Formula, Symmetry, Case, Theory, Result
ZrNb2Si2C5, P3m1, "Ge substituting for C (next to 3 Nb and 1 Si), 1 in 20", r²SCAN-L, density of electronic states g(E) within roughly 0.4 eV on either side of the Fermi level 0.277 states/eV per atom
copper(I) tetracyanoborate (CuBC4N4), "P-43m, no. 215", "point defect Hf_Cu, 1 of 4 replaced", PBE0, computed maximum gap around the Fermi energy 2.708 eV; computed HOMO-LUMO energy gap ΔE_HL 0.000 eV; total spin moment m_s of the cell 1 μ_B; max. atomic spin moment m_s 0.263 μ_B
CaYAgIn, F-43m, "neutral Ag vacancy, 32-atom cell, from the pure elements", r²SCAN+D3(BJ)-ATM, E_form 1.0 eV
HfZr3Se6Te2, P3m1, "Bi substituting for Se (site 2 of 6), 1 in 18", r²SCAN+D3(BJ), lattice parameter along the a axis 3.823 Å; c 25.48 Å; average distance from the dopant site to its 3 nearest neighbors 2.931 Å; change in average atomic volume 0.373 %